HSE06 on r2SCAN+rVV10 geometries gives polar o-Hf0.5Zr0.5O2 with 3.12% of the cations replaced by Cd and 1.56% of the O sites left vacant as compensation (stress-free, one Zr16Hf15CdO63 SQS, homogeneous ferroelectric reversal along the tetragonal-mediated path) a theoretical bandgap energy (at the transition state) of 5.12 eV.
LDA gives layered hexagonal (held flat) AlN with Y on 50% of the cation sites (stress-free, one quasi-random Al24Y24N48 cell) (remark: the same calculation in HSE06 missed its lab check) a theoretical bandgap energy (counting any defect levels) of 1.16 eV.
HSE06 on r2SCAN+rVV10 geometries gives (Ga, Sb) co-doped rutile TiO2 with 1 Ga and 1 Sb on Ti sites in 8 formula units (lowest-energy ordering found, stress-free Imm2 structure) (remark: not checked against measurements) a theoretical bandgap energy of 3.45 eV.
r²SCAN gives polar orthorhombic (Pca21) ZrO2 with Ti on 6.25% of the cation sites ((111) film at -2% biaxial strain, one quasi-random Zr30Ti2O64 cell) (remark: not checked against measurements) a theoretical bandgap energy (counting any defect levels) of 3.46 eV.
LDA predicts that wurtzite GaN containing 16.7 at.% lutetium relative to total cations ((0001) film, in-plane biaxial strain +1%, a single quasi-random Ga40Lu8N48 configuration) (remark: the same calculation in HSE06 missed its lab check) has a theoretical bandgap energy (counting any defect levels) of 2.05 eV.
r2SCAN+rVV10 predicts that wurtzite-type AlN with magnesium substituted on 25% and tantalum on 12.5% of the cation sites ((0001) film, in-plane biaxial strain +3%, a single quasi-random Al30Mg12Ta6N48 configuration) (remark: the same calculation in HSE06 missed its lab check) has a theoretical bandgap energy (counting any defect levels) of 2.05 eV.
GGA-PBEsol predicts that TiO2 (structure type: anatase) ((101)-oriented film under -3% biaxial strain, space group C2/m) (remark: not checked against measurements) has a theoretical bandgap energy of 2.26 eV.
HSE06 on r2SCAN+rVV10 geometries gives zincblende GaN with 25% Y cation substitution (zero external stress, random alloy modelled by one Ga36Y12N48 SQS) (remark: this method missed its lab check) a theoretical bandgap energy (counting any defect levels) of 2.99 eV.